Calculated properties

r²SCAN+rVV10 run on trigonal ZrHf2SSe5 (space group P3m1) (remark: without LO-TO splitting) finished: highest zone-center phonon = 319 cm⁻¹
HSE run on tetragonal hafnium monosulfide (space group I4_1md) finished: volume = 17.0 Å³ per atom
r²SCAN run on orthorhombic Ta2NbWRu2 (space group Cmmm), +3% uniaxial deformation along [001] finished: longest distance from Ru to its first shell of neighbours = 3.283 Å, mean transverse strain = -0.974 %
PET-OMat-S (machine-learned potential) run on tetragonal MgCuNi2C (space group P4/mmm) (remark: without LO-TO splitting) finished: highest zone-center phonon = 604 cm⁻¹
MACE-MPA-0 (machine-learned potential) run on K2TeO3 (space group P321) finished: elastic constant C44 = 7.96 GPa, Poisson's ratio (Hill average) = 0.281, longitudinal speed of sound in a polycrystal = 3.425 km/s, transverse speed of sound in a polycrystal = 1.889 km/s, elastic Debye temperature = 225.9 K
r²SCAN run on RbHgInF6 (space group P312) finished: lowest optical phonon at the zone centre (negative if imaginary) = 42.03 cm⁻¹, mean electronic relative permittivity = 2.119, long-wavelength refractive index (mean over directions) = 1.456, birefringence (extraordinary less ordinary index) = -0.093
MACE-MPA-0 (machine-learned potential) run on tetragonal Pt3Cu (space group P4/mmm) finished: volume = 14.8 Å³ per atom
MS1 run on rhombohedral MnFeO3 (space group R3) finished: density of states within about 0.2 eV of the Fermi level = 0.503 states/eV per atom, spin polarisation near the Fermi level = -1.54 %, largest spin moment on one atom = 3.818 μB